Density: theory against experiment

rhombohedral perovskite LaNiO3
- calculated, GGA-PBE: 7.1 g/cm³
- calculated, r²SCAN: 7.24 g/cm³
- calculated, r2SCAN+U+rVV10: 7.24 g/cm³
- calculated, r2SCAN+rVV10: 7.32 g/cm³
- calculated, GGA-PBEsol: 7.457 g/cm³
- lab: 7.212 g/cm³ (perovskite, from unit-cell volume)

D019 Ti3Al
- calculated, GGA-PBEsol: 4.39 g/cm³
- calculated, GGA-PBE: 4.24 g/cm³
- calculated, r²SCAN: 4.28 g/cm³
- calculated, r2SCAN+rVV10: 4.31 g/cm³
- lab: 4.2 g/cm³
- lab: 4.1 g/cm³ (D0_19)

FeBr3 (R-3)
- calculated, rev-vdW-DF2: 4.547 g/cm³
- calculated, r2SCAN+rVV10: 4.529 g/cm³
- calculated, GGA-PBE: 3.78 g/cm³
- calculated, r2SCAN+U+rVV10: 4.47 g/cm³
- calculated, rVV10: 4.535 g/cm³
- lab: 4.5 g/cm³ (hexagonal)

Tl3PS4 (Pnma)
- calculated, r2SCAN+rVV10: 6.06 g/cm³
- lab: 6.04 g/cm³ (K3PS4 type, X-ray density, X-ray diffraction)